Simulation summary

| formula | symmetry | system | functional | result |
|---|---|---|---|---|
| monoclinic Zn₂Sr₃P₄ | C2/m, no. 12 | on the lattice of Ba3Zn2P4 | r2SCAN | mean nearest-neighbour (NN) spacing 2.708 Å; mean bond length between the Sr site and its 12 nearest neighbours 3.429 Å |
| tetragonal Ag₂Ca₂SeTeF₂ | P4mm, no. 99 | on the lattice of Sr2Ag2SeTeF2 | HSE06 | mean nearest-neighbour (NN) spacing 2.650 Å; mean bond length between the Ca site and its 4 nearest neighbours 2.451 Å |
| ZrPtPdZn | Imm2 | on the lattice of ZrPtNiZn | r2SCAN | mean nearest-neighbour (NN) spacing 2.710 Å; mean bond length between the Pd site and its 8 nearest neighbours 2.710 Å |
| Ba2SrW2O9 | R-3m | +3.38% shear strain between [1-100] and [0001] | r2SCAN | mean nearest-neighbour (NN) spacing 2.067 Å; smallest first-neighbour distance of barium 2.746 Å; longest Ba bond length in the first coordination shell 3.065 Å |
| orthorhombic MoTiW₂Se₈ | Pmm2, no. 25 | +1.5% shear strain between [010] and [100] | r2SCAN+rVV10 | mean nearest-neighbour (NN) spacing 2.529 Å; smallest first-neighbour distance of titanium 2.518 Å; longest Ti bond length in the first coordination shell 2.609 Å |
| tetragonal ordered W₀.₃₇₅Mo₀.₆₂₅ | P4/mmm, no. 123 | on the lattice of W3Cr5 | r2SCAN | mean nearest-neighbour (NN) spacing 2.571 Å; mean distance between the Mo site and its first-shell neighbors 2.723 Å |
| orthorhombic nickel monoboride (NiB) | Cmcm, no. 63 | +2.25% shear strain between [100] and [010] | r2SCAN | mean nearest-neighbour (NN) spacing 1.934 Å; smallest first-neighbour distance of boron 1.783 Å; longest B bond length in the first coordination shell 1.783 Å |
| wolframite-type gallium tantalate | - | +1% uniaxial strain along [100], other dimensions held | r2SCAN | mean nearest-neighbour (NN) spacing 1.933 Å; smallest first-neighbour distance of gallium 1.961 Å; longest Ga bond length in the first coordination shell 2.051 Å |
| GaY2BP4 | Pm | on the lattice of GaIn2BP4 | r2SCAN | mean nearest-neighbour (NN) spacing 2.244 Å; mean bond length between the Y site and its 4 nearest neighbours 2.721 Å |
| tetragonal AlCu₃ | I4/mmm, no. 139 | on the lattice of Co3Al | PBEsol | mean nearest-neighbour (NN) spacing 2.424 Å; mean bond length between the Cu site and its 8 nearest neighbours 2.424 Å |
| SrAg2Al3 | P6/mmm | on the lattice of SrPd2Al3 | r2SCAN | mean nearest-neighbour (NN) spacing 2.741 Å; mean bond length between the Ag site and its 6 nearest neighbours 2.645 Å |
| tetragonal ordered AlP₀.₂₅As₀.₅Sb₀.₂₅ | P4̄m2, no. 115 | on the lattice of Ga4PAs2Sb | r2SCAN | mean nearest-neighbour (NN) spacing 2.458 Å; mean bond length between the Al site and its 4 nearest neighbours 2.483 Å |